- CuPt-ordered In2SbAs (11-20) surface, film 8.9 angstroms in thickness: WC electron affinity χ 3.90 eV
- CdZnSeTe (R3m), (11-20) surface, 10.9 Å film: r2SCAN meta-GGA electron affinity χ 4.00 eV
- GaInS2 (P3m1, #156), isolated sheet, 1 monolayer: r2SCAN meta-GGA (remark: doubtful) electron affinity χ 4.36 eV
- Sn5C4Ge (R3m), (11-20) surface, 7.5 Å film: GGA-PBEsol electron affinity χ 4.17 eV